Simulation summary

Compound	Case	Functional	Remark	Result
α-Ga$_{2}$O$_{3}$:Cl (R-3c) with Cl_O on 2.08% of O sites, 1.3×10²¹ cm⁻³	periodic array of neutral dopants, at the undoped r2SCAN lattice, no spin-orbit coupling	DFT (r2SCAN)	not checked against measurements	Fermi level above the conduction band edge (undoped host with as many electrons in jellium) 1.284 eV
Te-doped AlSb (F-43m, 5.4×10²⁰ cm⁻³, 3.12% of Sb sites substituted)	periodic array of neutral dopants, at the undoped r2SCAN+rVV10 lattice, no spin-orbit coupling	DFT (r2SCAN)	not checked against measurements	Fermi level above the conduction band edge (undoped host with as many electrons in rigid bands) 0.180 eV; density of states at the Fermi level (undoped host with as many electrons in rigid bands) 4.7e+21 per eV per cm³
P-4m2 phase of GaAlAs$_{2}$ with silicon substituted for 6.25% of its gallium atoms (6.8×10²⁰ dopants per cm³)	ordered alloy, periodic array of neutral dopants, at the undoped r2SCAN lattice, no spin-orbit coupling	TASK on r2SCAN geometries	not checked against measurements; the sampled k-points may miss some valleys	Fermi level above the conduction band edge (undoped host with as many electrons in jellium) 0.459 eV
tin-doped InAlP$_{2}$ (P-4m2) with [Sn_In] = 1.4×10²¹ cm⁻³ (12.5% of that sublattice)	ordered alloy, periodic array of neutral dopants, at the undoped r2SCAN lattice, no spin-orbit coupling	DFT (r2SCAN)	not checked against measurements; the sampled k-points may miss some valleys	Fermi level above the conduction band edge (undoped host with as many electrons in jellium) 0.383 eV
I-doped ZnSe (F-43m, 6.9×10²⁰ cm⁻³, 3.12% of Se sites substituted)	periodic array of neutral dopants, at the undoped r2SCAN lattice, no spin-orbit coupling	TASK on r2SCAN geometries	not checked against measurements	Fermi level above the conduction band edge (undoped host with as many electrons in rigid bands) 1.035 eV; density of states at the Fermi level (undoped host with as many electrons in rigid bands) 2.1e+21 per eV per cm³
Se-doped InSb (F-43m, 2.3×10²⁰ cm⁻³, 1.56% of Sb sites substituted)	periodic array of neutral dopants, at the undoped r2SCAN+rVV10 lattice, no spin-orbit coupling	TASK on r2SCAN geometries	not checked against measurements	Fermi level above the conduction band edge (undoped host with as many electrons in rigid bands) 0.899 eV; density of states at the Fermi level (undoped host with as many electrons in rigid bands) 1.9e+21 per eV per cm³
α-Ga$_{2}$O$_{3}$:Si (R-3c) with Si_Ga on 6.25% of Ga sites, 2.6×10²¹ cm⁻³	periodic array of neutral dopants, at the undoped r2SCAN lattice, no spin-orbit coupling	LAK on r2SCAN geometries	not checked against measurements	Fermi level above the conduction band edge (undoped host with as many electrons in rigid bands) 1.784 eV; density of states at the Fermi level (undoped host with as many electrons in rigid bands) 3e+21 per eV per cm³
monoclinic β-Ga$_{2}$O$_{3}$ (C2/m) with 4.17% of the Ga atoms replaced by Re (1.6×10²¹ cm⁻³)	periodic array of neutral dopants, site beside 6 O, at the undoped r2SCAN lattice, site symmetry m, no spin-orbit coupling	DFT (r2SCAN)	not checked against measurements; dopant states pin the Fermi level, so the carrier count is an estimate	Fermi level above the conduction band edge (undoped host with as many electrons in rigid bands) 0.598 eV; density of states at the Fermi level (undoped host with as many electrons in rigid bands) 1e+21 per eV per cm³